DFT results

unpassivated, adsorbate-free Si(001) surface, 2×1, reaction GeH3SiH3(g) → GeH3* + SiH3* (dissociative adsorption; the two halves go to opposite ends of two neighbouring dimers) at whichever two nearby dimer atoms give the lowest path (bare Si and bare Si), periodic surface cell, 2.36 nm² by RPBE//r2SCAN+rVV10 (remark: not checked against measurements; other bonds change too) → reaction energy (from the separated reactants to the product) -2.43 eV
bare AlN(10-10), Hf atom (bonded to 4 Cl, and to 2 N of the surface) of intact adsorbed HfCl4, coverage 1.08 per nm² by HSE06 ΔSCF on r2SCAN+rVV10 geometries (remark: its lab check passed, but had no case like this; its calibration, in a metal, may not carry over; less sure, as electrons probably drifted into a level that the hole pulls down; less sure for a transition metal in a compound) → core-level Hf 4f7/2 binding energy (from the vacuum level of the adsorbate-free surface, calibrated to one measured line) 22.36 eV
monoclinic ZrO2, oxygen-site nitrogen paired with oxygen-site chlorine, most stable geometry for each charge state by DD-r2SCAN (remark: not checked against measurements) → relaxation volume (charge 0) 4.3 Å³, slope of the formation energy with tensile biaxial strain in the (001) plane (charge 0) -267 meV/%, slope of the formation energy with tensile strain under uniaxial stress along [100] (charge 0) -16 meV/%
two-atom system of uncharged Si and Pt in free space, lowest electronic state found, relative to the separated-atom limit by scalar-relativistic ωB97M-V (remark: not checked against measurements) → interaction energy (0.6 Å apart) 864.2 eV, interaction energy (0.7 Å apart) 511.0 eV, interaction energy (0.8 Å apart) 313.6 eV
the gas-phase reaction Ru(EtCp)Et(CO)2 + H2 → Ru(EtCp)H(CO)2 + C2H6 by ωB97M-V//PBE0-D3(BJ) (remark: not checked against measurements; oxidative addition wasn't searched) → activation enthalpy at 298 K (one step, from separated reactants) 200.3 kJ/mol, Gibbs energy of activation at 298 K and 1 bar (one step, from separated reactants) 232 kJ/mol, Gibbs energy of activation at 500 K and 1 bar (one step, from separated reactants) 256 kJ/mol, Gibbs energy of activation at 700 K and 1 bar (one step, from separated reactants) 280 kJ/mol
the reaction SiH3SiHSiH3* → SiH3SiH* + SiH3* on Si-terminated Mo3Si(110) by rev-vdW-DF2 (remark: not checked against measurements; an adsorbate has partly split) → reaction energy (each species adsorbed separately) -0.82 eV
a-SiN:H ([H] = 20 at.%, cell composition Si44N62H26), reaction Si-H + NH3 → Si-NH2 + H2 of one molecule with one Si-H bond, one typical 1.48 Å bond, first coordination shell of the target Si: 1 × H at 1.48 Å and 3 × N at 1.73, 1.74, 1.81 Å, leaving H 1-fold coordinated by Si by PBE0-D3(BJ) on r2SCAN+rVV10 geometries (remark: the glass is a bond-switching model) → calculated gap of the cell at Γ (before the molecule comes) 6.19 eV, calculated gap of the cell at Γ (with the molecule beside it, before it reacts) 6.17 eV, calculated gap of the cell at Γ (at the transition state) 5.44 eV, calculated gap of the cell at Γ (in the product) 6.10 eV
substrate-free HfO2 film 3 cation layers thick, cut parallel to the (100) plane of the tetragonal P42/nmc crystal, 3.6 x 3.6 x 5.2 Å reference cell for hkl, uncovered surfaces by one-shot HSE06 on r2SCAN+rVV10 orbitals and geometries (remark: not checked against measurements; the film left that phase as it relaxed, and what it became depends on the search; the k-mesh can miss a band edge) → ionisation energy (mean of both faces) 7.82 eV, electron affinity (mean of both faces) 2.60 eV, calculated band gap (counting any surface states) 5.23 eV
amorphous Si3N4 with 4.3 NH2 and 4.3 NH per nm², reaction N-H* + HfCp2Cl2 → N-Hf(C5H5)2Cl* + HCl (HfCp2Cl2 = dichlorobis(cyclopentadienyl)hafnium), 1.16 nm² cell by rev-vdW-DF2//r2SCAN+rVV10 (remark: r2SCAN+rVV10 missed its lab check on barriers; its edge-sharing tetrahedra may be unusually reactive; one patch of a glass that a learned potential made; the slab has a lower form) → transition-state energy (relative to the separated reactants) 0.05 eV
N-for-O substitution in amorphous In-Zn oxide with 1 In to every 2 Zn, O site originally coordinated by two Zn at 2.02 and 2.04 Å and two In at 2.09 and 2.16 Å by HSE06 (relaxed in HSE06) (remark: a learned potential made the glass; not checked against measurements, and a related check on crystals missed; one site in one model) → effective correlation energy U -0.18 eV
dehydrated surface of amorphous SiO2 bearing strained, exposed Si centers and 1.4 free OH groups per square nanometer, B2H6 adsorbed, simulation cell cross-section 1.45 nm² by optB88-vdW//r2SCAN+rVV10 (remark: not checked against measurements; one patch of a glass that a learned potential made; the slab has a lower form) → molecular adsorption energy (negative if bound) -0.52 eV
a-SiCN:H with 39 at.% H (modeled as Si36N22C28H54), reaction Si-CH3 + H2 → Si-H + CH4 of one molecule with one Si-CH3 bond, one representative reaction site, r(Si–C) = 1.87 Å, first shell of attacked Si: 1 H + 3 C, of leaving C: 3 H + 1 Si, at 105°, 113° and 114° from the C–Si bond by r2SCAN on r2SCAN+rVV10 geometries (remark: not checked against measurements; the glass is a bond-switching model) → energy of the molecule beside the bond before it reacts (relative to the free gas and the empty glass) -0.05 eV